BaAs₂O₆ (C2/c) | HSE06 hybrid DFT | calculated direct gap Eg^dir: 5.00 eV
Mn₇SiO₁₆ (P2/c) | r2SCAN+U | average volume per atom: 8.9 Å^3/atom
Zr₂CH (P3m1) | DFT (PBE) | average volume per atom: 13.3 Å^3/atom
BeSnF₄ (beryllium tin fluoride) (P2₁/m) | HSE06+D3 | average volume per atom: 14.3 Å^3/atom
Mn₂Cr₅O₁₂ (manganese chromium oxide) (Cc) | r2SCAN+U | net magnetization: 1.05 Bohr magnetons per atom
Cu₂BeBr₄ (copper beryllium bromide) (I-42m) | r2SCAN meta-GGA | E_form: -0.69 eV atom⁻¹
YCo₄Ga intermetallic (Cmmm) | DFT (PBE) | crystallographic density Dx: 7.56 g/cm³ | energy relative to competing phases: 25 meV/atom | cohesive energy of the solid: 4.72 eV atom⁻¹ | density of states at the Fermi level: 1.38 per eV per atom
TiCCl5F3 (P-1) | r2SCAN+rVV10 | E_form: -1.72 eV atom⁻¹